Simulation summary

SevenNet-0 (machine-learned potential) gives trigonal Zn₃Mn₃Se₂Te₄ (space group No. 156) a modulus of rigidity (Hill average) of 11.92 GPa, a Hill-averaged Young's modulus of 32.75 GPa, a stiffness matrix element C11 of 57.82 GPa, a stiffness matrix element C12 of 34.19 GPa, a stiffness matrix element C13 of 33.70 GPa and a stiffness matrix element C33 of 73.64 GPa.

LDA predicts that trigonal Ca₂PbCl₆ (space group No. 162) (P-31m order with 33% unlike pairs) (remark: doubtful: it includes the strain energy of another functional's geometry) has an E − E(P3̄1m order, 67% unlike pairs) of 4.179 meV per atom.